First-principles data

When cubic HfRuCoAl (space group No. 216) is calculated with GGA-PBEsol, the longitudinal sound velocity vl (polycrystalline) is 5.683 km/s, the transverse sound velocity vt of the polycrystalline aggregate is 3.168 km/s and the elastic Debye temperature θD is 434.7 K.
When monoclinic Y2Ag2ZrTiS8 (space group No. 12) is calculated with vdW-DF, the average electron effective mass is 0.39 m_e.
As measured, undoped SiC (8H, P63mc) has a band gap of 2.86 eV (indirect, exciton gap). When sulfur on the carbon site (site 2 of 5) in trigonal silicon carbide (space group No. 156) (1 out of 20) is calculated with r2SCAN+D3(BJ)-ATM (remark: doubtful: the cell, or its vacuum, may be too small for this result), the calculated largest energy gap near the Fermi level is 0.414 eV and the calculated highest occupied to lowest unoccupied eigenvalue gap is 0.414 eV.
We ran HISS on tetragonal La4Sn3PbO4 (space group No. 107) (remark: doubtful) and found that its DOS within ~0.4 eV of EF is 0.182 states/eV per atom.
We ran HSE12 on the (100) surface of CaLa2Ru (space group C2/m) (18.8 Å film) and found that its DOS within ~0.2 eV of EF is 0.476 states/eV per atom.
When hexagonal V2WB6 (space group No. 191) is calculated with GGA-PBEsol, the enthalpy of formation is -0.58 eV/atom.
We ran r2SCAN meta-GGA on MnFe5 (space group P6/mmm) (remark: doubtful: it includes the strain energy of another functional's geometry) and found that its enthalpy of formation is 0.78 eV/atom.
We ran r2SCAN meta-GGA on tetragonal Rb5AuO2Te (space group No. 123) and found that its average electron effective mass is 0.94 m_e.
We ran r2SCAN+D3(BJ) on a neutral As interstitial in Sr2As (space group I4/mmm) (30-atom cell) (remark: doubtful) and found that its net spin magnetic moment per cell is 0.110 Bohr magnetons and its largest single-site spin moment (m_max) is 0.053 Bohr magnetons.
When a neutral ruthenium monovacancy in rhombohedral Y2Ru3Cu (space group No. 166) (calculated in a cell of 24 atoms) is calculated with GGA-PBEsol, the DOS within ~0.4 eV of EF is 0.887 states/eV per atom.
When trigonal CdCo2F6 (space group No. 162) is calculated with MACE-MPA-0 (machine-learned potential), the average volume per atom is 13.5 Å^3/atom.
When a neutral oxygen monovacancy in rutile-type zirconium dioxide (24-atom cell, O-rich growth conditions) is calculated with MACE-MPA-0 (machine-learned potential), the formation enthalpy is 6.02 eV.
We ran HSE12 on Ruddlesden-Popper barium orthostannate and found that its calculated band gap Eg is 4.91 eV.
We ran PBE0 on a neutral I vacancy in K5PdO2I (space group P4/mmm) (36-atom cell) and found that its calculated largest energy gap near the Fermi level is 1.470 eV, its calculated highest occupied to lowest unoccupied eigenvalue gap is 1.470 eV, its net spin magnetic moment per cell is 1 Bohr magnetons and its largest single-site spin moment (m_max) is 0.025 Bohr magnetons.
We ran MS0 on a (001)-oriented monoclinic CsAlTe2 surface (space group No. 15) (11.9-Å-thick slab) and found that its calculated band gap Eg is 2.69 eV.
We ran rev-vdW-DF2 on rhombohedral AgSCO3F3 (space group No. 148) and found that its hole effective mass (harmonic mean over directions) is 2.557 m_e.
When tetragonal Ta12Os3Ru (space group No. 139) is calculated with r2SCAN meta-GGA, the optical reflectance for 589 nm light is 53.09 %, the refractive index at 589 nm is 3.410, the extinction coefficient κ (λ = 589 nm) is 3.103, the refractive index at 193 nm is 1.824 and the extinction coefficient κ (λ = 193 nm) is 3.112.
We ran r2SCAN meta-GGA on the (11-20) surface of WCuAl (space group P3112) (8.8 Å film) and found that its DOS within ~0.2 eV of EF is 0.699 states/eV per atom.
When neutral oxygen in an interstitial position in cubic TaRh7 (space group No. 225) (calculated in a cell of 32 atoms) is calculated with r2SCAN meta-GGA, the DOS within ~0.4 eV of EF is 0.947 states/eV per atom.
We ran rVV10 on InAlSe3 (space group R3m) and found that its average electron effective mass is 0.11 m_e.
When a (100)-oriented monoclinic VAlO3 surface (space group No. 11) (14.7-Å-thick slab) is calculated with vdW-DF2 (remark: not the ground state), the VBM depth below vacuum is 5.00 eV.
We ran DFT-LDA on gallium on the silicon site in cubic ordered Si0.5Sn0.375Ge0.125 (space group No. 215) (x_Ga = 25%) and found that its DOS within ~0.4 eV of EF is 0.316 states/eV per atom.
When a neutral aluminum monovacancy (site 1 of 4) in triclinic Ti3Al7 (space group No. 2) (30-atom cell, Al-rich growth conditions) is calculated with OFR2 (remark: doubtful: it includes the strain energy of another functional's geometry), the formation enthalpy is 1.82 eV.
When indium on the zinc site in rhombohedral Zn3Al2Se6 (space group No. 146) (x_In = 8.33%) is calculated with r2SCAN+D4 (remark: doubtful: the moment doesn't fit the electron count, so bands are partly filled on this k-mesh), the calculated largest energy gap near the Fermi level is 1.793 eV and the calculated highest occupied to lowest unoccupied eigenvalue gap is 0.000 eV.